DFT results

Calculations on RuAs4 (P-1) with PBEsol yield a volume of 19 Å³/atom.
Calculations on ordered CdS0.75Se0.25 (P3m1) with HSE06@PBE yield a theoretical band gap of 1.6 eV.
Calculations on HfTi3C2N2 (Pmm2) (-1.5% uniaxial strain along [010]) with GFN1-xTB (tight binding) yield a volume of 10 Å³/atom.
Calculations on ordered In0.25Ga0.25Al0.5N (P-42m) (uniaxial [001] strain of +1.6%) with HSE06@PBE yield a theoretical band gap of 3.1 eV.
Calculations on SnSi4C3Ge2 (P3m1) with PBE yield a density of states within about 0.2 eV of the Fermi level of 0.204 states/eV per atom.
With GLLB-SC, we obtain for ordered WS1.75Te0.25 (Cm) a hole mass (harmonic mean over directions) of 0.772 m_e.
Calculations on baddeleyite-type TiO2 (P21/c) (+3% biaxial strain in the (100) plane, other dimensions held) with PBEsol yield a mean distance to the nearest neighbour of 1.898 Å and a shortest distance from Ti to its first shell of neighbours of 1.868 Å.
With PBE, we obtain for ordered Cd0.25Mg0.25Zn0.5Se (P-42m) (under biaxial strain of +0.8% in the (110) plane) a volume of 26 Å³/atom.